First-principles data

Calculations on the reaction Si-C + HCl → Si-Cl + H-C of one molecule with one Si-C bond in amorphous organosilicate dielectric (SiCOH) with a CH2 bridge fraction of 0.25 (model composition Si32C16O48H32) (attack on Si bonded to 2 O and 2 C, cleaving one typical 1.86 Å bond to C that carries 2 H and 2 Si, at 107°, 110° and 115° to that bond) with PBE0-D3(BJ) on r2SCAN+rVV10 geometries (remark: the glass is a bond-switching model) yield a theoretical band gap at Γ of the host cell before the molecule is added of 7.13 eV, a theoretical cell bandgap at the Γ point with the molecule adjacent, prior to reaction of 7.16 eV, a theoretical transition-state band gap at Γ of 6.18 eV and a theoretical Γ–Γ gap of the periodic cell in the product configuration of 7.18 eV.
With DFT (r2SCAN), we obtain for 4H-SiC (P63mc) with a substitutional Te concentration of 3.0×10²¹/cm³ (6.25% of Si lattice sites) (periodic array of neutral dopants, site beside 4 C (quasi-cubic), at the undoped r2SCAN lattice, site symmetry m) (remark: not checked against measurements) a strain along the c axis if the cell were allowed to relax of 1.610 %, a strain normal to the c axis if the cell were allowed to relax of 0.926 %, a linear lattice dilation per unit dopant density of 3.82 Å³ and a theoretical shift in band-gap energy when only the dopants' lattice strain is included of -0.033 eV.
With rev-vdW-DF2, we obtain for NiCp adsorbed on Al/Ni-terminated NiAl(110) precovered with 0.6 Ni(Cp) per nm² (cell cross-section 1.64 nm^2) a shortest bond from adsorbate Ni to surface Ni of 2.40 Å, a minimum adsorbate–surface Ni–Al distance of 2.48 Å, a maximum Ni-C bond length within the adsorbate of 2.12 Å and a d(C–C) in the adsorbate of 1.43 Å.
Calculations on Ta((CH3)3CNH)(NH2) adsorbed on N-terminated ε-TaN(10-11) with rev-vdW-DF2 yield a maximum Ta-N bond length within the adsorbate of 2.18 Å and a C–N bond length in the adsorbate of 1.51 Å.
Calculations on the dissociative attachment process e + SiFClI → I⁻ + SiFCl in the gas phase with ωB97M-V//ωB97X-D3(BJ) (remark: not checked against measurements) yield a 0 K thermochemical threshold energy of -1.86 eV.
With harmonic transition-state theory on optB88-vdW//rev-vdW-DF2, we obtain for the dissociation of Mo(NH3)F3* into MoF3* and NH3* on Mo/N-terminated β-Mo2N(001) (remark: the same calculation in rev-vdW-DF2 missed its lab check on barriers) a log10(kf/s⁻¹) at 200 °C of 2.7, a log10(kf/s⁻¹) at 300 °C of 4.4 and a log10(kf/s⁻¹) at 400 °C of 5.6.
Calculations on an ordered monolayer of the alcohol C4H10O (R-OH → RO* + ½ H2, R = butyl) on bare W(110) (4.04 molecules per nm², 2 per cell) with optB88-vdW on rev-vdW-DF2 geometries (remark: not checked against measurements; noisy by about 0.05 eV) yield a WF of the uncoated surface of 5.07 eV.
Calculations on the reaction Si-O + NH3 → Si-NH2 + H-O of one molecule with one Si-O bond in SiO2 glass with six Si atoms per OH group (represented by Si36O75H6) (one site chosen for a low-lying TS, d(Si–O) = 1.64 Å, ∠Si–O–Si = 120°, 4 O on the attacked Si, 2 Si on the leaving O) with transition-state theory on r2SCAN+rVV10 (remark: not checked against measurements; the glass is a bond-switching model; may be several orders of magnitude too high; no tunnelling or back reaction) yield a log10 of the first-order rate constant in s⁻¹ at 25 °C for a molecule adjacent to the bond of -1.1 and a reaction rate per bond at 25 °C in equilibrium with a gas reservoir at 1 bar (log10 of the value in s⁻¹) of -1.7.
Calculations on scission of surface-bound Ru(CH2CHCH2)(CH2CCH2) into surface-bound Ru(CH2CHCH2) and CH2CCH2 on Ru(0001) with optB88-vdW//rev-vdW-DF2 (remark: the same calculation in rev-vdW-DF2 missed its lab check) yield an activation energy from the adsorbed reactant of 0.28 eV.
With r2SCAN+rVV10, we obtain for the reaction O-H* + HfI4 → O-HfI3* + HI at a full inhibitor layer of (dimethylamino)trimethylsilane (bound by SiMe3(NMe2) + H* → SiC3H9* + C2H7N; 2.8 per nm²) on amorphous SiO2 with 4.1 OH per nm² (1.45 nm² cell) (remark: an unconfirmed saddle; one patch of a glass that a learned potential made; the slab has a lower form) a Bader atomic charge of the O atom taking part in the reaction, at the transition state of -1.45 e, a Bader atomic charge of the H atom taking part in the reaction, at the transition state of 0.35 e, a Bader atomic charge of the Hf atom taking part in the reaction, at the transition state of 2.21 e and a Bader atomic charge of the I atom taking part in the reaction, at the transition state of -0.37 e.
Calculations on Ru on Si's site in Si2ON2 (Cmc21) with r2SCAN with HSE06 band edges (remark: less sure for a partly filled d or f shell; the host's gap may be too narrow) yield a (+1/0) donor level above the valence band of 1.78 eV, a (+1/0) donor level below the conduction band of 4.84 eV, a (0/-1) acceptor level above the valence band of 3.77 eV and a (0/-1) acceptor level below the conduction band of 2.85 eV.
Calculations on monoclinic ZrO2 (P21/c) alloyed with Ga and Nb at 3.12% and 3.12% of the metal sites, respectively (zero stress, one Zr30GaNbO64 special quasirandom structure (SQS)) with HSE06 on r2SCAN+rVV10 geometries (remark: not checked against measurements) yield a shift of the highest occupied level from its position in the polar Pca2_1 phase, using anion alignment of 0.00 eV and a conduction band minimum relative to that of the polar Pca21 phase (aligned at the anions) of -0.05 eV.
With LC-ωPBE-D3(BJ)/SMD//B3LYP-D4, we obtain for hydrolysis of the Si–N bond in the silicon nitride cluster model SiF3-NHSiH3 by water in aqueous solution (3 additional explicit water molecules, pure water, associative mechanism) (remark: this method missed its lab check) a free energy of the pre-reaction complex with respect to the isolated reactants at 25 °C of 18.8 kJ/mol, a G_rel of the 1st TS (forming Si–O bond, 25 °C, zero at separated reactants) of 29.0 kJ/mol, a relative Gibbs energy of intermediate 1 (adduct, 25 °C, separated reactants = 0) of 1.1 kJ/mol, a Gibbs free energy of the second intermediate (adduct) relative to the separated reactants at 25 °C of 10.0 kJ/mol, a relative Gibbs energy of the third transition state (hydrogen transfer, 25 °C, separated reactants = 0) of 7.9 kJ/mol and a Gibbs free energy of the third intermediate (adduct) relative to the separated reactants at 25 °C of -20.5 kJ/mol.
Calculations on the reaction MoH2Cp2(g) + 20 N2O(g) → Mo(s) + 10 CO2(g) + 6 H2(g) + 20 N2(g) with rev-vdW-DF2 (remark: this method missed its lab check, putting depositions too far uphill) yield a reaction energy without zero-point or thermal corrections of -46.00 eV, a thermodynamic driving force as ΔG of reaction at 200 °C, each gas at 1 bar of -57.82 eV, a thermodynamic driving force as ΔG of reaction at 300 °C, each gas at 1 bar of -59.93 eV and a thermodynamic driving force as ΔG of reaction at 400 °C, each gas at 1 bar of -62.08 eV.
Calculations on the gas-phase dissociative electron attachment e⁻ + i-Si4H10 → SiH(SiH3)2⁻ + SiH3 with B2GP-PLYP-D3(BJ)//ωB97X-D3(BJ) (remark: not checked against measurements) yield a 0 K thermochemical threshold energy of 1.08 eV.
With HSE06 on r2SCAN geometries, we obtain for a Zn atom (bonded to 4 O; 3.95 Å from the defect) at an O vacancy (charge 0; the missing O was bonded to 2 In and 1 Ga; nearest metals Ga at 1.5 Å, In at 1.8 Å, In at 2.4 Å, Zn at 3.2 Å and Zn at 3.2 Å) in amorphous InGaZnO4 (cooled at 3 K/ps) (remark: such values missed their lab check; a learned potential made the glass) a ⁶⁷Zn NQCC (C_Q) of 10.8 MHz.
With transition-state theory on PBE0-D3(BJ), we obtain for the gas-phase reaction Hf(MeCp)2Me(OMe) + H2O → Hf(MeCp)Me(OH)(OMe) + MeCpH (remark: not checked against measurements; the barrier from the reactants' complex may be much higher) a log10 of the rate per molecule in s⁻¹ at a co-reactant partial pressure of 100 Pa and 200 °C of -5.6, a log10 of the rate per molecule in s⁻¹ at a co-reactant partial pressure of 100 Pa and 300 °C of -4.3 and a log10 of the rate per molecule in s⁻¹ at a co-reactant partial pressure of 100 Pa and 400 °C of -3.3.
Calculations on polar orthorhombic (Pca21) Hf0.5Zr0.5O2 with La on 12.5% of the cation sites and F on 6.25% of the anion sites (stress-free, one quasi-random Hf14Zr14La4O60F4 cell) with r2SCAN+rVV10 yield an effective coordination number around O of 3.3, a mean O bond length of 2.149 Å, an effective coordination number around F of 2.6 and a mean F bond length of 2.218 Å.
Calculations on a Ge atom (in Cl3Ge; bonded to 3 Cl, and to O of the surface) of reacted GeCl4 (split into Cl3Ge (on Al and O) and Cl (on Al)) on clean α-Al2O3(0001) (areal coverage of 0.73 per square nanometer) with PBEsol ΔSCF on r2SCAN+rVV10 geometries (remark: not checked against measurements; a 3p hole stands in for the 3d one; other products may be lower; less sure, as electrons probably drifted into a level that the hole pulls down) yield a ΔBE(Ge 3d5/2) vs. gas-phase GeCl4 (reference Ge bonded to 4 Cl) of -1.32 eV.
With DFT (r2SCAN), we obtain for an In atom (with a share of the trapped electrons; neighbours O at 2.14, 2.16, 2.21 and 2.21 Å; H at 2.37 Å; nearest metal In at 3.00 Å; 2.37 Å from the defect) at an O vacancy holding one H (charge -1; as H on metal; the missing O was bonded to 2 In and 2 Zn; nearest metals Zn at 1.9 Å, Zn at 2.0 Å, In at 2.2 Å, In at 2.4 Å and Zn at 3.3 Å) in amorphous In-Zn mixed oxide with a molar In-to-Zn ratio of 1:2 (remark: such values missed their lab check, which had only other elements; a learned potential made the glass; it may ionize in a larger cell; metals trap two of the electrons, and in HSE06 such forms are almost never as stable as charge +1) a ¹¹⁵In quadrupolar coupling constant C_Q of 219 MHz and a ηQ of 0.13.
With a collision-limit estimate on ωB97M-V//PBE0-D3(BJ), we obtain for the gas-phase reaction Sn(iBu)Cl3 → SnCl3 + iBu (remark: not checked against measurements) a log10 of the upper-bound first-order rate constant (s⁻¹) in the high-pressure limit at 200 °C of -11.1, a log10 of the upper-bound first-order rate constant (s⁻¹) in the high-pressure limit at 300 °C of -5.6 and a log10 of the upper-bound first-order rate constant (s⁻¹) in the high-pressure limit at 400 °C of -1.8.
With PBEsol on HSE06 geometries, we obtain for a substitutional manganese dopant in silicon-I (charge 0, spin 3/2, about C3v symmetry, nucleus: Si with 4 Si at 2.36 to 2.37 Å, 5.94 Å from the atom with the most spin, mean of 6 alike) (remark: may be spin-contaminated) a Voronoi spin population of the atom of -0.014 electrons.
Calculations on hydrogen in an interstitial position in zinc-blende aluminum arsenide (F-43m) (charge -1, C2v symmetry, local vibrational mode: the highest of 4) with HSE06 at r2SCAN's lattice (remark: the cell may be too small) yield a harmonic wavenumber for a supercell of 64 lattice sites with single-k-point sampling of 1096 1/cm.
With r2SCAN with semicore states, we obtain for the 24 Zn atoms in amorphous indium gallium zinc oxide with an atomic ratio of In:Ga:Zn = 3:1:2 (defect-free quenched configuration #3) (remark: such values missed their lab check; a learned potential made the glass) a mean absolute ⁶⁷Zn NQCC (C_Q) over all Zn nuclei of 24.9 MHz, a magnitude of the ⁶⁷Zn quadrupole coupling constant C_Q averaged over the 18 atoms with 4 O nearest neighbors of 25.1 MHz and a magnitude of the ⁶⁷Zn quadrupole coupling constant C_Q averaged over the 5 atoms with 5 O nearest neighbors of 19.7 MHz.
Calculations on gaseous B(vinyl)2⁻ (triplet, anion of: divinylboron) with ωB97X-D3(BJ) yield a vibrational zero-point energy of 2.244 eV.
With HSE06 on r2SCAN geometries, we obtain for the intrinsic stacking fault on (111) in CdTe (F-43m) (in a short supercell) (remark: the same calculation in r2SCAN missed its lab check on alloys) a planar fault energy of 9.0 mJ/m².
With RPBE on rescaled rev-vdW-DF2 geometries, we obtain for P/IrAl(110) (Al–Ir-terminated surface) (P at its most stable site, 2.0 atoms/nm²) (remark: the same calculation in rev-vdW-DF2 missed its lab check on pure metals) an adsorption energy of P relative to gas-phase PH3 − 3/2 H2 (negative = exothermic) of -0.75 eV.
With transition-state theory on ωB97M(2)//PBE0-D3(BJ), we obtain for the gas-phase reaction Rh(iPr-amd)(cod) + NH3 → Rh(NH2)(cod) + HiPr-amd (cod: 1,5-cyclooctadiene, iPr-amd: N,N'-diisopropylacetamidinato) (remark: not checked against measurements; the saddle lies below the separated products; the barrier from the reactants' complex may be much higher) a log10 of the rate per molecule in s⁻¹ at a co-reactant partial pressure of 100 Pa and 200 °C of -6.9, a log10 of the rate per molecule in s⁻¹ at a co-reactant partial pressure of 100 Pa and 300 °C of -3.9 and a log10 of the rate per molecule in s⁻¹ at a co-reactant partial pressure of 100 Pa and 400 °C of -1.8.
Calculations on the removal of one surface atom as S(g) on monolayer MoS2 (1.40 nm^2 surface supercell) with RPBE//r2SCAN+rVV10 (remark: not checked against measurements; an upper bound) yield a ΔE_rem (minimum over sites found, any ligands supplied by the surface) of 5.17 eV.
Calculations on thermal ALD of CuAl2 on Al-terminated θ-CuAl2(001) from Cu(dmap)2, then AlH3(N(CH3)3) (doses: 10 Pa for 2 s then 100 Pa for 10 s, with 5 s purges, dmap: 1-dimethylamino-2-propoxide) with a mean-field microkinetic model on r2SCAN+rVV10//rev-vdW-DF2 (worse than guessing on published processes) (remark: this model missed its lab check; the precursor already loosens a ligand as it lands; the model has no sink for the precursor's carbon, so any that stays limits growth; some by-products' volatility is assumed; saturation is unsure, as dense layers rebuild the surface; the cycles deposit an excess of the co-reactant's metal, off the film's composition, with solid Al2O3 favoured; the co-reactant alone keeps depositing its own metal) yield a net growth per cycle (GPC) of Al at 100 °C of 1400 atoms/nm², a net growth per cycle (GPC) of Cu at 100 °C of 2.3 atoms/nm², a net growth per cycle (GPC) of Al at 200 °C of 100000 atoms/nm², a net growth per cycle (GPC) of Cu at 200 °C of 1.9 atoms/nm², a net growth per cycle (GPC) of Al at 300 °C of 5.6e+06 atoms/nm² and a net growth per cycle (GPC) of Cu at 300 °C of 1.2 atoms/nm².
Calculations on anatase TiO2 with 1 Zr for Ti in 8 formula units ((101) film at +2% biaxial strain, space group P1, the ideal anatase cell's axes) with PBEsol on r2SCAN+rVV10 geometries (remark: not checked against measurements) yield a mean Born dynamical charge of titanium in the a direction of 6.63 e, a ⟨Z*bb⟩ of Ti of 6.14 e, an avg. Ti Born effective charge (BEC, cc component) of 5.53 e, a mean Born dynamical charge of zirconium in the a direction of 6.03 e, a ⟨Z*bb⟩ of Zr of 5.74 e and an avg. Zr Born effective charge (BEC, cc component) of 5.83 e.
Calculations on CH3C(N)NH adsorbed on the Al/Co-terminated CoAl(110) surface with RPBE//rev-vdW-DF2 (remark: the same calculation in rev-vdW-DF2 missed its lab check) yield a formation energy E_f with respect to gaseous CH4, NH3 and H2 of 2.82 eV.